Computed values

At the PET-MAD-S 1.6+D3(BJ) (machine-learned potential) level, SiBr4 (I-42m) (remark: without LO-TO splitting) shows a top zone-centre optical mode of 462 cm-1. At the rev-vdW-DF2 level, hexagonal SrAuSi (P6̄m2, #187) (remark: without LO-TO splitting) shows a top zone-centre optical mode of 283 cm-1. According to GGA-PBEsol, tetragonal La₅YAu₄Ag₂ (I4mm, #107) (remark: without LO-TO splitting) has a top zone-centre optical mode of 132 cm-1. According to r²SCAN, Mg3RhGa2 (Immm) (+1% uniaxial strain along [100]) (remark: without LO-TO splitting) has a top zone-centre optical mode of 295 cm-1. According to r²SCAN, BaNiO3 (P63mc) (+3% uniaxial strain along [11-20]) (remark: doubtful; without LO-TO splitting) has a top zone-centre optical mode of 645 cm-1. At the rVV10 level, SnSe (Fmm2) (remark: without LO-TO splitting) shows a top zone-centre optical mode of 156 cm-1. At the rVV10 level, trigonal WZrS₂Se₂ (P3m1, #156) (remark: without LO-TO splitting) shows a top zone-centre optical mode of 365 cm-1. According to PET-OMat-S+D3(BJ) (machine-learned potential), rhombohedral Na₂AgRhCl₆ (R3, #146) (remark: doubtful: it relaxed to a cell whose proportions differ from the given one's by over 8%; without LO-TO splitting) has a top zone-centre optical mode of 312 cm-1. At the r²SCAN level, cubic VRhSb (F4̄3m, #216) (under an applied pressure of 5 GPa) (remark: without LO-TO splitting) shows a top zone-centre optical mode of 229 cm-1. At the PET-OMat-S (machine-learned potential) level, V3Mo2 (R-3m) (-2.25% uniaxial strain along [0001], other dimensions held) (remark: without LO-TO splitting) shows a top zone-centre optical mode of 273 cm-1. At the r²SCAN level, triclinic Na₂InLaIBr₅ (P1, #1) (remark: without LO-TO splitting) shows a top zone-centre optical mode of 161 cm-1. According to MACE-MPA-0 (machine-learned potential), Sr2Ni2Si5Ge (Amm2) (at 4 GPa) (remark: without LO-TO splitting) has a top zone-centre optical mode of 356 cm-1. According to r²SCAN, monoclinic Cs₂K₂Cd₄AsP₃ (Cm, #8) (remark: without LO-TO splitting) has a top zone-centre optical mode of 295 cm-1. According to HSE06+D3(BJ), InSnS3 (P-31m) (remark: without LO-TO splitting) has a top zone-centre optical mode of 367 cm-1. At the GGA-PBEsol level, Mg2Zn2SeTe3 (P-4m2) (remark: without LO-TO splitting) shows a top zone-centre optical mode of 309 cm-1. According to HSE, VSnO2 (R-3m) (remark: without LO-TO splitting) has a top zone-centre optical mode of 599 cm-1.